First-principles data

amorphous SiO2 with 4.1 OH per nm², reaction O-H* + Hf(NO3)4 → O-Hf(NO3)3* + HNO3 at a full inhibitor layer of (dimethylamino)trimethylsilane (bound by SiMe3(NMe2) + H* → SiC3H9* + C2H7N; 2.8 per nm²), less one molecule per cell,, 1.45 nm² cell, gas at 10 Pa / transition-state theory on r2SCAN+rVV10 (remark: not checked against measurements; one patch of a glass that a learned potential made; the slab has a lower form; with estimated vibrations) / base-10 logarithm of the product desorption rate constant in s⁻¹ at 250 °C 10.1 / log10 of the reactive sticking probability at 250 °C -2.9